Computed values

Compound, Symmetry, System, Theory, Average binding energy of interstitial O [eV], Volume expansion upon O insertion [%], ΔE vs. competing phases (O-filled host) [meV per atom]
Hf4C3, C2/m, element: O, r²SCAN+rVV10, 5.72, -1.1, 21